Relaxed structures from a DFT study of interstitial H near the interface of nitrided SiO2 on Si0.75Ge0.25(110) strained to Si

They can include metastable forms and reference structures, such as a clean host or a free molecule. Learned potentials proposed many of the starting structures, and made any amorphous part.

A periodic cell (Ge24H5N8O68Si131, charge +1), relaxed in r2SCAN:
236
Lattice="10.8886 0 0 0 11.5491 0 -0.7137 -0.4219 31.6983" pbc="T T T"
Si 1.35 7.773 0.487
Si 2.527 5.64 0.657
Si 7.77 1.773 0.851
Si 7.959 5.51 0.91
Si 6.686 7.49 0.886
Si 2.814 9.54 0.861
Si 6.551 11.347 0.907
Si 7.959 9.451 0.998
Si 1.239 11.346 0.965
Si 2.336 1.885 1.058
Si 6.517 3.693 1.129
Si 1.071 3.86 1.082
Ge 10.797 7.603 2.573
Si 9.319 1.779 2.698
Si 3.782 5.72 2.717
Si 9.321 5.694 2.811
Ge 5.305 7.535 2.845
Si 3.781 1.746 2.918
Si 10.6 3.751 2.937
Si 3.958 9.503 2.876
Si 9.346 9.511 2.874
Si 5.224 11.431 2.857
Si 10.718 11.413 2.869
Ge 5.101 3.739 2.981
Si 7.957 1.804 4.662
Si 2.501 5.667 4.695
Si 1.136 7.568 4.672
Si 6.63 3.747 4.807
Si 1.145 3.754 4.792
Si 7.986 5.681 4.766
Si 6.605 7.558 4.834
Ge 2.517 9.494 4.779
Ge 7.963 9.509 4.816
Si 1.087 11.408 4.838
Si 6.582 11.467 4.77
Ge 2.473 1.772 4.877
Si 3.904 5.644 6.623
Si 10.674 7.608 6.625
Ge 9.275 1.792 6.679
Si 5.292 3.74 6.73
Si 9.322 5.696 6.698
Si 5.233 7.578 6.733
Si 3.898 9.509 6.74
Ge 3.908 1.807 6.835
Ge 10.701 3.754 6.757
Si 9.304 9.503 6.781
Si 5.296 11.393 6.756
Si 10.658 11.396 6.759
Si 1.165 7.651 8.523
Ge 2.535 5.685 8.581
Ge 7.925 5.659 8.639
Ge 1.151 -0.096 8.705
Si 7.947 1.782 8.684
Si 6.573 3.708 8.678
Si 1.143 3.753 8.728
Si 6.547 7.603 8.69
Si 2.551 9.515 8.668
Si 7.996 9.451 8.734
Si 6.624 11.405 8.716
Si 2.519 1.847 8.775
Si 9.303 1.76 10.617
Si -0.212 3.671 10.646
Ge 5.21 3.746 10.642
Si 3.835 5.723 10.598
H 0.988 6.088 10.594
Si 0.04 7.319 10.608
Si 5.231 7.59 10.639
Si 3.833 9.473 10.647
Ge 5.227 -0.143 10.677
Si 3.83 1.815 10.71
Ge 9.253 5.607 10.658
Si 9.353 9.455 10.668
Si -0.201 11.374 10.676
Si 7.947 1.783 12.541
Si 1.169 -0.103 12.592
Si 1.13 3.729 12.577
Si 6.569 3.688 12.599
Ge 2.498 5.698 12.585
Si 6.528 7.6 12.6
Si 2.538 9.543 12.614
Ge 7.992 9.47 12.643
Si 6.591 -0.102 12.653
Si 2.519 1.808 12.661
Ge 7.902 5.657 12.67
Si 1.141 7.677 12.689
Ge 9.275 1.81 14.521
Si -0.239 3.748 14.475
Si 5.239 3.651 14.516
Ge 3.947 5.648 14.527
Si 3.899 9.562 14.548
Ge -0.178 -0.148 14.56
Si 3.858 1.763 14.626
Si 9.333 5.676 14.586
Si -0.231 7.612 14.589
Si 5.257 7.645 14.557
Si 5.302 -0.125 14.653
Si 9.3 9.507 14.66
Si 1.105 3.728 16.361
Si 6.544 3.692 16.427
Si 2.498 5.594 16.393
Ge 1.281 7.624 16.443
Si 6.663 7.671 16.441
Si 2.423 1.813 16.529
Ge 7.91 5.646 16.522
Si 2.58 9.603 16.479
Si 1.095 -0.126 16.577
Ge 7.937 1.788 16.559
Si 6.579 -0.187 16.692
Si 8.064 9.528 16.665
Si 3.916 5.649 18.208
Si 5.218 7.572 18.236
Si 5.215 3.728 18.326
Si -0.153 3.781 18.315
Si 9.435 5.709 18.336
Si -0.011 7.514 18.401
Si 3.74 1.799 18.467
Si 9.348 1.879 18.474
Si 3.798 9.393 18.485
Si -0.252 -0.068 18.562
Si 5.07 -0.092 18.575
Si 9.474 9.39 18.631
O 0.97 3.987 19.519
O 6.337 4.024 19.532
H 8.478 1.948 19.68
O 3.193 5.853 19.669
O 5.966 7.461 19.693
O 2.738 8.909 19.664
O 0.74 0.219 19.839
O 9.053 5.941 19.945
N 0.647 7.1 20.003
O 8.619 9.044 20
O 5.635 0.425 20.087
N 3.162 1.43 20.124
Si 1.85 8.079 20.771
Si 1.667 1.053 20.863
Si 10.279 6.345 20.979
Si 4.623 1.304 21.062
Si 1.054 3.92 21.149
Si 6.008 4.055 21.133
O 4.96 2.859 21.341
Si 3.445 5.692 21.268
Si 5.918 7.148 21.278
O 0.886 2.345 21.488
N 5.191 5.561 21.549
Si 8.543 8.47 21.528
O 1.109 9.256 21.613
O 2.516 4.424 21.675
N -0.224 4.881 21.814
O 7.424 7.329 21.76
O 7.345 3.579 21.928
N 2.82 7.173 21.926
O 9.838 7.58 21.942
O 2.02 0.127 22.123
O 5.135 8.318 22.09
O 8.298 9.773 22.422
O 4.678 0.66 22.531
O 8.241 0.916 22.552
Si 1.714 10.235 22.744
Si 7.811 2.437 23.016
Si 3.809 8.141 23.006
O 3.082 9.555 23.282
Si 10.018 4.504 23.385
Si 8.045 11.041 23.368
O 9.187 3.101 23.586
Si 5.514 0.773 23.916
O 8.996 5.661 23.862
O 0.658 10.438 23.911
O 6.479 2.123 23.952
O 6.535 11.059 23.969
O 0.496 4.473 24.266
O 4.242 7.571 24.461
O 9.055 10.88 24.609
O 6.764 6.859 24.721
O 4.41 0.693 25.106
Si -0.333 10.64 25.139
Si 8.174 6.178 25.164
Si 5.348 6.983 25.495
Si 0.943 5.201 25.632
O 0.807 6.837 25.584
O 4.845 5.52 25.906
O 9.063 7.327 25.869
O 0.063 0.423 25.972
O 2.408 4.653 26.05
H 7.893 5.063 26.076
O -0.187 9.324 26.079
Si -0.348 7.734 26.348
Si 4.136 -0.067 26.51
O 4.944 10.104 26.494
O -0.227 4.78 26.676
Si 3.847 4.688 26.828
O 5.565 7.738 26.925
O 2.605 11.09 26.922
O 4.649 3.287 27.038
Si -0.429 0.822 27.459
O 8.971 0.183 27.603
Si 5.622 9.188 27.628
O 4.749 0.804 27.719
O -0.437 2.403 27.702
O 7.14 9.705 27.835
O -0.24 7.443 27.939
Si -0.175 3.953 28.045
Si 4.852 2.293 28.302
O 3.601 5.326 28.304
Si 1.895 10.754 28.354
O 0.611 0.162 28.523
O 1.5 9.206 28.607
Si 8.207 10.672 28.553
O 1.28 4.184 28.689
O 9.621 4.56 29.072
O 4.816 9.235 29.066
O 6.207 2.292 29.191
Si 0.719 7.885 29.154
O 9.345 9.728 29.207
O 3.638 2.692 29.276
Si 2.34 5.229 29.326
O 1.797 6.733 29.464
O 2.964 11.068 29.549
O 7.451 -0.01 29.691
O 8.613 2.395 29.973
Si 7.273 1.529 30.171
Si 4.007 10.023 30.245
Si 9.139 3.847 30.436
H 2.705 0.975 30.721
N -0.095 8.031 30.683
Si 9.677 9.342 30.735
Si 3.433 3.097 30.825
N 2.659 4.648 30.912
O 8.083 4.804 31.202
O 3.139 9.074 31.247
O 4.981 10.906 31.185
N 2.62 1.732 31.395
O -0.505 3.516 31.39
H 5.07 7.101 31.398
O 8.29 8.928 31.432
O -0.572 10.66 31.448
O 4.882 3.335 31.482

A periodic cell (Ge24H5N8O68Si131, charge +1), relaxed in r2SCAN:
236
Lattice="10.8886 0 0 0 11.5491 0 -0.7137 -0.4219 31.6983" pbc="T T T"
Si 1.35 7.776 0.491
Si 2.527 5.643 0.654
Si 7.766 1.775 0.852
Si 7.957 5.515 0.907
Si 6.682 7.495 0.888
Si 2.812 9.544 0.864
Si 6.548 11.348 0.908
Si 7.956 9.454 0.998
Si 1.237 11.349 0.967
Si 2.333 1.887 1.057
Si 6.515 3.697 1.129
Si 1.069 3.864 1.08
Ge 10.794 7.61 2.584
Si 9.316 1.781 2.698
Si 3.781 5.727 2.711
Si 9.317 5.7 2.809
Ge 5.303 7.542 2.848
Si 3.78 1.75 2.916
Si 10.592 3.757 2.931
Si 3.951 9.507 2.881
Si 9.342 9.515 2.875
Si 5.221 11.433 2.858
Si 10.716 11.417 2.871
Ge 5.097 3.744 2.98
Si 7.952 1.802 4.662
Si 2.491 5.681 4.681
Si 1.125 7.58 4.694
Si 6.628 3.748 4.807
Si 1.142 3.762 4.781
Si 7.981 5.68 4.762
Si 6.601 7.557 4.839
Ge 2.513 9.502 4.789
Ge 7.962 9.508 4.819
Si 1.084 11.422 4.841
Si 6.579 11.464 4.771
Ge 2.47 1.787 4.873
Si 3.895 5.653 6.601
Ge 9.26 1.808 6.686
Si 5.289 3.758 6.727
Ge 10.695 3.76 6.744
Si 9.322 5.704 6.69
Si 5.235 7.584 6.744
Si 10.67 7.612 6.658
Si 5.284 11.409 6.75
Ge 3.909 1.816 6.823
Si 3.894 9.515 6.752
Si 9.305 9.518 6.784
Si 10.657 11.404 6.766
Ge 2.494 5.613 8.526
Si 1.132 7.59 8.592
Si 6.606 -0.106 8.704
Si 7.926 1.821 8.695
Si 1.142 3.682 8.71
Si 6.563 3.775 8.681
Ge 7.976 5.684 8.657
Si 6.595 7.628 8.679
Si 2.554 9.453 8.683
Si 7.984 9.516 8.725
Ge 1.15 11.409 8.715
Si 2.52 1.8 8.762
Si 9.302 1.812 10.616
Si -0.18 3.692 10.646
Ge 5.191 3.793 10.643
Si 3.62 6.073 10.595
H 2.668 7.304 10.592
Si -0.127 7.608 10.615
Si 5.334 7.657 10.642
Si 3.866 9.497 10.647
Si -0.217 -0.123 10.674
Ge 5.231 -0.093 10.677
Si 3.814 1.863 10.71
Ge 9.368 5.676 10.656
Si 9.339 9.506 10.661
Si 7.929 1.814 12.531
Si 1.169 -0.147 12.579
Si 1.131 3.656 12.595
Si 6.562 3.748 12.594
Ge 2.468 5.617 12.646
Si 1.12 7.609 12.626
Si 6.582 7.617 12.611
Si 2.541 9.481 12.599
Ge 7.988 9.526 12.649
Si 6.579 -0.073 12.661
Si 2.523 1.759 12.672
Ge 7.959 5.675 12.651
Ge 9.263 1.82 14.514
Si -0.241 3.746 14.487
Si 5.242 3.659 14.519
Si 5.264 7.647 14.545
Si 3.897 9.561 14.535
Ge -0.175 -0.145 14.552
Si 3.864 1.762 14.634
Ge 3.946 5.649 14.555
Si 9.34 5.678 14.594
Si -0.227 7.61 14.558
Si 5.296 -0.119 14.657
Si 9.305 9.514 14.652
Si 1.105 3.727 16.369
Si 6.548 3.688 16.429
Si 2.488 5.6 16.412
Ge 1.269 7.629 16.426
Si 6.664 7.665 16.438
Si 2.427 1.817 16.532
Ge 7.911 5.642 16.523
Si 2.58 9.6 16.47
Si 1.097 -0.121 16.572
Ge 7.937 1.779 16.561
Si 6.581 -0.197 16.691
Si 8.07 9.52 16.661
Si 3.916 5.648 18.214
Si 5.219 7.571 18.235
Si 5.218 3.727 18.327
Si -0.155 3.779 18.319
Si 9.436 5.707 18.336
Si -0.01 7.514 18.396
Si 3.745 1.799 18.468
Si 9.348 1.875 18.475
Si 3.795 9.391 18.48
Si -0.248 -0.069 18.558
Si 5.072 -0.096 18.574
Si 9.477 9.389 18.63
O 0.973 3.986 19.52
O 6.34 4.025 19.533
H 8.477 1.94 19.681
O 3.195 5.851 19.675
O 5.965 7.463 19.693
O 2.739 8.905 19.661
O 0.745 0.217 19.835
O 9.053 5.943 19.945
N 0.649 7.099 19.999
O 8.621 9.044 19.999
O 5.637 0.42 20.087
N 3.166 1.428 20.124
Si 1.852 8.077 20.769
Si 1.669 1.052 20.861
Si 10.281 6.345 20.976
Si 4.626 1.302 21.062
Si 1.055 3.919 21.15
Si 6.011 4.054 21.134
O 4.964 2.857 21.339
Si 3.446 5.69 21.273
Si 5.919 7.148 21.278
O 0.888 2.343 21.487
Si 8.545 8.47 21.526
N 5.193 5.56 21.551
O 1.112 9.255 21.61
O 2.518 4.422 21.679
N -0.223 4.881 21.812
O 7.426 7.329 21.758
O 7.348 3.578 21.929
N 2.821 7.172 21.927
O 9.841 7.58 21.94
O 2.021 0.126 22.121
O 5.135 8.317 22.09
O 8.299 9.773 22.421
O 4.68 0.659 22.532
O 8.242 0.915 22.553
Si 1.715 10.234 22.742
Si 7.813 2.437 23.017
Si 3.81 8.14 23.007
O 3.083 9.555 23.282
Si 10.018 4.505 23.384
Si 8.046 11.04 23.368
O 9.189 3.101 23.587
Si 5.516 0.772 23.917
O 8.996 5.662 23.86
O 0.659 10.436 23.91
O 6.481 2.123 23.952
O 6.537 11.058 23.969
O 0.497 4.477 24.264
O 4.242 7.572 24.462
O 9.057 10.879 24.608
O 6.764 6.859 24.721
O 4.411 0.692 25.106
Si -0.331 10.639 25.138
Si 8.174 6.178 25.163
Si 5.348 6.984 25.496
Si 0.943 5.201 25.632
O 0.809 6.837 25.587
O 4.845 5.521 25.906
O 9.064 7.328 25.867
O 0.063 0.423 25.971
O 2.407 4.652 26.049
H 7.894 5.062 26.075
O -0.186 9.324 26.08
Si -0.348 7.734 26.349
Si 4.136 -0.067 26.511
O 4.946 10.105 26.495
O -0.228 4.778 26.673
Si 3.846 4.688 26.828
O 5.564 7.738 26.926
O 2.605 11.089 26.921
O 4.649 3.288 27.038
Si -0.429 0.821 27.457
O 8.971 0.181 27.601
Si 5.621 9.188 27.63
O 4.748 0.805 27.719
O -0.439 2.402 27.701
O 7.14 9.704 27.838
O -0.243 7.444 27.94
Si -0.177 3.952 28.043
Si 4.851 2.294 28.303
O 3.598 5.328 28.303
Si 1.894 10.753 28.354
O 0.611 0.161 28.521
O 1.499 9.206 28.607
Si 8.207 10.673 28.553
O 1.277 4.184 28.686
O 9.617 4.56 29.068
O 4.814 9.235 29.067
O 6.205 2.293 29.191
Si 0.716 7.885 29.156
O 9.346 9.729 29.208
O 3.636 2.693 29.275
Si 2.337 5.23 29.324
O 1.794 6.733 29.463
O 2.963 11.068 29.549
O 7.451 -0.008 29.69
O 8.611 2.397 29.975
Si 7.271 1.531 30.172
Si 4.006 10.024 30.246
Si 9.137 3.85 30.434
H 2.701 0.976 30.72
N -0.096 8.032 30.686
Si 9.675 9.343 30.736
Si 3.431 3.097 30.824
N 2.656 4.648 30.91
O 8.082 4.808 31.2
O 3.138 9.077 31.25
O 4.98 10.908 31.184
N 2.617 1.733 31.394
O -0.505 3.522 31.386
H 5.064 7.108 31.402
O 8.287 8.929 31.432
O 4.879 3.337 31.482
O -0.575 10.662 31.45

A periodic cell (Ge24H5N8O68Si131, charge +1), relaxed in r2SCAN:
236
Lattice="10.8886 0 0 0 11.5491 0 -0.7137 -0.4219 31.6983" pbc="T T T"
Si 1.353 7.779 0.49
Si 2.525 5.647 0.656
Si 7.768 1.78 0.847
Si 7.959 5.518 0.903
Si 6.686 7.496 0.879
Si 2.814 9.548 0.86
Si 6.552 11.351 0.903
Si 7.958 9.457 0.995
Si 1.239 11.352 0.964
Si 2.337 1.89 1.056
Si 6.518 3.7 1.127
Si 1.071 3.864 1.077
Ge 10.794 7.612 2.587
Si 9.317 1.785 2.695
Si 3.782 5.727 2.718
Si 9.317 5.702 2.807
Ge 5.308 7.541 2.841
Si 3.786 1.749 2.913
Si 10.593 3.762 2.927
Si 3.96 9.505 2.872
Si 9.345 9.516 2.871
Si 5.227 11.434 2.853
Si 10.716 11.42 2.865
Ge 5.099 3.747 2.978
Si 7.949 1.811 4.658
Si 2.495 5.68 4.695
Si 1.132 7.574 4.696
Si 1.143 3.761 4.777
Si 6.624 3.756 4.81
Si 7.983 5.686 4.763
Si 6.604 7.558 4.831
Ge 2.519 9.499 4.777
Ge 7.969 9.507 4.819
Si 1.095 11.411 4.829
Si 6.588 11.463 4.764
Ge 2.466 1.789 4.863
Si 3.887 5.662 6.63
Ge 9.284 1.789 6.662
Si 5.284 3.766 6.735
Ge 10.698 3.761 6.74
Si 9.326 5.698 6.692
Si 5.234 7.586 6.734
Si 10.682 7.603 6.665
Si 3.9 9.513 6.739
Si 5.277 11.417 6.733
Si 10.661 11.399 6.742
Ge 3.908 1.818 6.808
Si 9.315 9.5 6.784
Ge 2.508 5.662 8.601
Si 1.146 7.622 8.612
Ge 1.149 -0.115 8.691
Si 2.525 1.825 8.749
Si 7.953 1.796 8.659
Si 1.156 3.707 8.702
Si 6.611 3.715 8.658
Ge 7.963 5.675 8.652
Si 6.571 7.612 8.68
Si 2.542 9.498 8.662
Si 7.952 9.513 8.701
Si 6.606 11.428 8.677
Si 3.934 5.697 10.507
Si 9.303 1.798 10.603
Si -0.184 3.688 10.619
Ge 5.258 3.713 10.621
Si 5.255 7.614 10.627
Si -0.212 7.651 10.557
Si 3.848 9.478 10.617
Si 9.295 9.539 10.634
Si -0.218 -0.113 10.651
Ge 5.234 -0.127 10.658
Si 3.835 1.8 10.685
Ge 9.361 5.663 10.651
Si 7.951 1.797 12.534
Ge 2.756 5.322 12.519
Si 1.154 -0.137 12.571
Si 1.12 3.595 12.568
Si 6.604 3.695 12.585
Ge 7.937 5.671 12.63
Si 6.559 7.607 12.578
Si 0.923 7.904 12.592
Si 2.571 9.547 12.589
Ge 7.961 9.526 12.636
Si 6.578 -0.086 12.651
Si 2.546 1.736 12.653
H 1.622 6.517 12.774
Ge 9.283 1.817 14.508
Si 5.273 3.633 14.507
Si -0.232 3.761 14.474
Si 5.279 7.656 14.529
Si 3.904 9.557 14.542
Ge -0.173 -0.135 14.556
Si 5.3 -0.117 14.65
Si 3.866 1.756 14.632
Ge 3.997 5.636 14.57
Si 9.332 5.682 14.563
Si -0.284 7.652 14.598
Si 9.268 9.546 14.652
Si 1.104 3.727 16.36
Si 6.559 3.686 16.428
Si 2.484 5.602 16.387
Ge 1.275 7.636 16.416
Si 6.668 7.668 16.429
Si 2.425 1.82 16.525
Ge 7.917 5.648 16.51
Si 2.586 9.607 16.472
Si 1.103 -0.124 16.569
Ge 7.949 1.784 16.553
Si 6.576 -0.185 16.69
Si 8.055 9.536 16.666
Si 3.92 5.654 18.195
Si 5.223 7.574 18.226
Si 5.214 3.73 18.317
Si -0.155 3.786 18.311
Si 9.438 5.713 18.327
Si -0.011 7.52 18.387
Si 3.741 1.802 18.463
Si 9.354 1.878 18.47
Si 3.805 9.394 18.477
Si -0.244 -0.065 18.554
Si 5.069 -0.087 18.57
Si 9.478 9.396 18.623
O 0.974 3.991 19.509
O 6.336 4.029 19.522
O 2.738 8.914 19.649
H 8.482 1.946 19.675
O 3.196 5.858 19.656
O 5.978 7.455 19.679
O 0.746 0.219 19.831
O 9.053 5.952 19.935
N 0.65 7.107 19.987
O 8.624 9.05 19.991
O 5.634 0.427 20.083
N 3.163 1.436 20.12
Si 1.852 8.086 20.759
Si 1.668 1.058 20.858
Si 10.282 6.352 20.967
Si 4.624 1.309 21.058
Si 1.056 3.926 21.14
Si 6.01 4.059 21.125
O 4.963 2.864 21.332
Si 3.447 5.698 21.256
Si 5.923 7.152 21.266
O 0.885 2.351 21.478
N 5.193 5.566 21.538
Si 8.547 8.477 21.52
O 1.112 9.263 21.601
O 2.519 4.429 21.662
N -0.221 4.889 21.803
O 7.428 7.336 21.751
O 7.348 3.584 21.918
N 2.822 7.178 21.913
O 9.843 7.588 21.931
O 2.018 0.134 22.119
O 5.135 8.323 22.07
O 8.3 9.781 22.412
O 4.678 0.667 22.527
O 8.245 0.922 22.546
Si 1.715 10.239 22.737
Si 7.814 2.444 23.009
Si 3.813 8.146 22.994
O 3.086 9.56 23.268
Si 10.021 4.514 23.377
Si 8.048 11.048 23.361
O 9.191 3.11 23.576
Si 5.516 0.78 23.912
O 6.482 2.131 23.943
O 8.998 5.671 23.851
O 0.661 10.435 23.906
O 6.539 11.066 23.961
O 0.5 4.485 24.256
O 4.248 7.577 24.446
O 9.059 10.884 24.6
O 6.766 6.862 24.714
O 4.413 0.699 25.102
Si -0.33 10.642 25.135
Si 8.176 6.181 25.157
Si 5.35 6.989 25.487
Si 0.944 5.206 25.628
O 0.809 6.841 25.584
O 4.842 5.529 25.899
O 9.064 7.329 25.864
O 0.065 0.427 25.965
O 2.409 4.656 26.044
H 7.896 5.061 26.064
O -0.188 9.327 26.076
Si -0.347 7.737 26.348
Si 4.138 -0.06 26.508
O 4.951 10.114 26.49
O -0.227 4.78 26.668
Si 3.847 4.695 26.825
O 5.565 7.746 26.916
O 2.607 11.091 26.916
O 4.652 3.296 27.036
Si -0.426 0.825 27.453
O 8.974 0.184 27.595
Si 5.624 9.194 27.624
O 4.747 0.814 27.714
O -0.435 2.406 27.695
O 7.144 9.707 27.833
O -0.242 7.447 27.938
Si -0.174 3.956 28.04
Si 4.853 2.301 28.301
O 3.599 5.335 28.299
Si 1.897 10.756 28.349
O 0.614 0.165 28.515
Si 8.21 10.676 28.55
O 1.499 9.209 28.602
O 1.281 4.19 28.681
O 9.621 4.563 29.065
O 4.817 9.239 29.06
O 6.207 2.298 29.188
Si 0.717 7.889 29.155
O 9.348 9.733 29.205
O 3.638 2.702 29.272
Si 2.34 5.235 29.323
O 1.796 6.738 29.46
O 2.966 11.072 29.542
O 7.452 -0.004 29.684
O 8.614 2.399 29.967
Si 7.273 1.535 30.168
Si 4.008 10.028 30.241
Si 9.142 3.851 30.431
H 2.702 0.981 30.715
N -0.095 8.036 30.684
Si 9.678 9.348 30.734
Si 3.432 3.102 30.823
N 2.657 4.653 30.91
O 8.088 4.808 31.198
O 3.139 9.081 31.243
O 4.983 10.911 31.179
N 2.618 1.738 31.389
O -0.5 3.519 31.381
H 5.066 7.111 31.395
O 8.291 8.935 31.429
O -0.57 10.668 31.443
O 4.879 3.341 31.481

A periodic cell (Ge24H5N8O68Si131, charge +1), relaxed in r2SCAN:
236
Lattice="10.8886 0 0 0 11.5491 0 -0.7137 -0.4219 31.6983" pbc="T T T"
Si 1.358 7.776 0.491
Si 2.531 5.644 0.65
Si 7.774 1.776 0.847
Si 7.968 5.516 0.907
Si 6.695 7.494 0.879
Si 2.821 9.544 0.862
Si 6.557 11.349 0.905
Si 7.964 9.457 0.996
Si 1.248 11.35 0.963
Si 2.347 1.887 1.058
Si 6.525 3.698 1.125
Si 1.079 3.86 1.08
Ge 10.801 7.61 2.59
Si 9.325 1.781 2.694
Si 3.793 5.724 2.702
Si 9.327 5.699 2.809
Ge 5.317 7.539 2.838
Si 3.795 1.746 2.915
Si 10.601 3.757 2.93
Si 3.968 9.502 2.874
Si 9.353 9.515 2.872
Si 5.236 11.431 2.858
Si 10.726 11.418 2.865
Ge 5.108 3.744 2.976
Si 7.961 1.806 4.658
Si 2.5 5.677 4.667
Si 1.139 7.572 4.698
Si 1.152 3.756 4.78
Si 6.636 3.75 4.806
Si 7.994 5.683 4.765
Si 6.618 7.558 4.826
Ge 2.528 9.496 4.778
Ge 7.982 9.507 4.821
Si 1.105 11.409 4.829
Si 6.598 11.46 4.769
Ge 2.477 1.785 4.865
Si 3.91 5.658 6.577
Ge 9.294 1.785 6.665
Si 5.296 3.757 6.729
Ge 10.709 3.759 6.748
Si 9.335 5.695 6.696
Si 5.247 7.588 6.726
Si 10.693 7.6 6.674
Si 3.906 9.511 6.742
Si 5.291 11.41 6.742
Si 10.674 11.398 6.744
Ge 3.918 1.811 6.812
Si 9.329 9.5 6.785
Ge 2.52 5.662 8.524
Si 1.151 7.617 8.627
Si 7.963 1.789 8.663
Si 1.168 3.705 8.714
Si 6.622 3.709 8.654
Ge 7.97 5.672 8.655
Si 6.597 7.621 8.665
Si 2.549 9.493 8.666
Si 7.984 9.514 8.713
Ge 1.153 11.429 8.699
Si 6.615 11.421 8.691
Si 2.53 1.819 8.751
Si 4.088 5.694 10.302
Si 9.312 1.793 10.608
Si -0.186 3.696 10.63
Ge 5.276 3.683 10.63
Si -0.168 7.624 10.606
Si 5.287 7.651 10.62
Si 3.833 9.481 10.634
Si -0.212 -0.119 10.663
Ge 5.23 -0.13 10.671
Si 3.823 1.798 10.696
Ge 9.362 5.667 10.652
Si 9.328 9.513 10.652
H 2.96 5.729 11.39
Si 7.949 1.79 12.538
Si 1.161 -0.129 12.579
Si 1.077 3.619 12.607
Si 6.609 3.695 12.598
Ge 7.945 5.667 12.639
Si 6.563 7.601 12.591
Si 1.051 7.701 12.624
Si 2.538 9.52 12.601
Ge 7.971 9.517 12.641
Si 6.58 -0.095 12.657
Si 2.534 1.771 12.667
Ge 2.25 5.668 12.897
Ge 9.253 1.779 14.531
Si 5.241 3.644 14.494
Si -0.283 3.725 14.508
Si 5.268 7.669 14.537
Si 3.892 9.566 14.538
Ge -0.176 -0.151 14.559
Si 3.857 1.755 14.638
Ge 3.982 5.655 14.573
Si 9.321 5.672 14.587
Si -0.26 7.618 14.586
Si 5.295 -0.117 14.653
Si 9.285 9.514 14.65
Si 1.094 3.721 16.368
Si 6.531 3.691 16.421
Si 2.479 5.598 16.413
Ge 1.265 7.628 16.431
Si 6.659 7.668 16.437
Si 2.416 1.814 16.531
Ge 7.899 5.644 16.523
Si 2.58 9.599 16.477
Si 1.096 -0.132 16.575
Ge 7.914 1.78 16.565
Si 6.566 -0.2 16.696
Si 8.06 9.527 16.663
Si 3.915 5.646 18.214
Si 5.214 7.571 18.234
Si 5.204 3.722 18.324
Si -0.165 3.78 18.319
Si 9.427 5.707 18.336
Si -0.02 7.514 18.397
Si 3.734 1.793 18.467
Si 9.337 1.874 18.472
Si 3.794 9.386 18.485
Si -0.256 -0.069 18.556
Si 5.059 -0.099 18.576
Si 9.47 9.39 18.63
O 0.964 3.982 19.518
O 6.331 4.019 19.525
H 8.475 1.94 19.684
O 3.188 5.855 19.671
O 5.975 7.447 19.684
O 2.729 8.903 19.658
O 0.734 0.221 19.834
O 9.044 5.944 19.944
N 0.641 7.097 19.997
O 8.615 9.045 19.999
O 5.626 0.419 20.087
N 3.156 1.43 20.124
Si 1.844 8.075 20.768
Si 1.66 1.053 20.861
Si 10.273 6.344 20.976
Si 4.617 1.302 21.061
Si 1.048 3.918 21.149
Si 6.005 4.051 21.128
O 4.957 2.857 21.336
Si 3.441 5.69 21.27
Si 5.917 7.145 21.272
O 0.88 2.344 21.489
N 5.188 5.558 21.544
Si 8.54 8.472 21.527
O 1.104 9.254 21.607
O 2.513 4.421 21.672
N -0.229 4.881 21.811
O 7.42 7.332 21.76
O 7.344 3.577 21.921
N 2.814 7.17 21.925
O 9.836 7.58 21.939
O 2.013 0.125 22.119
O 5.126 8.317 22.072
O 8.299 9.775 22.421
O 4.672 0.66 22.531
O 8.242 0.917 22.551
Si 1.708 10.232 22.74
Si 7.81 2.438 23.013
Si 3.807 8.141 23
O 3.079 9.555 23.274
Si 10.015 4.507 23.384
Si 8.045 11.043 23.368
O 9.184 3.104 23.584
Si 5.512 0.774 23.914
O 6.476 2.125 23.946
O 8.994 5.665 23.86
O 0.652 10.432 23.907
O 6.534 11.06 23.964
O 0.496 4.478 24.262
O 4.246 7.576 24.453
O 9.053 10.881 24.609
O 6.765 6.862 24.718
O 4.41 0.694 25.105
Si -0.334 10.639 25.139
Si 8.173 6.179 25.164
Si 5.349 6.987 25.491
Si 0.944 5.202 25.63
O 0.808 6.838 25.584
O 4.845 5.524 25.898
O 9.063 7.327 25.869
O 0.066 0.423 25.968
O 2.41 4.654 26.044
H 7.891 5.062 26.073
O -0.188 9.324 26.08
Si -0.348 7.734 26.35
Si 4.138 -0.066 26.51
O 4.953 10.11 26.493
O -0.226 4.779 26.672
Si 3.849 4.69 26.823
O 5.565 7.741 26.921
O 2.609 11.086 26.92
O 4.653 3.291 27.034
Si -0.425 0.822 27.456
O 8.976 0.181 27.598
Si 5.627 9.19 27.627
O 4.749 0.808 27.716
O -0.433 2.403 27.698
O 7.147 9.702 27.835
O -0.241 7.443 27.94
Si -0.17 3.952 28.042
Si 4.856 2.297 28.299
O 3.603 5.331 28.297
Si 1.898 10.752 28.353
O 0.616 0.162 28.518
O 1.501 9.205 28.606
Si 8.213 10.672 28.552
O 1.287 4.183 28.68
O 9.63 4.56 29.072
O 4.821 9.237 29.063
O 6.211 2.294 29.186
Si 0.72 7.884 29.156
O 9.353 9.73 29.206
O 3.642 2.698 29.273
Si 2.344 5.23 29.32
O 1.798 6.732 29.459
O 2.968 11.068 29.547
O 7.454 -0.008 29.686
O 8.617 2.397 29.967
Si 7.277 1.531 30.167
Si 4.012 10.025 30.244
Si 9.148 3.845 30.435
H 2.712 0.979 30.719
N -0.09 8.033 30.686
Si 9.685 9.347 30.735
Si 3.44 3.1 30.823
N 2.662 4.649 30.906
O 8.097 4.805 31.203
O 3.145 9.075 31.245
O 4.985 10.909 31.182
N 2.63 1.735 31.394
O -0.496 3.507 31.385
H 5.077 7.108 31.393
O 8.298 8.936 31.432
O -0.561 10.666 31.442
O 4.889 3.344 31.478
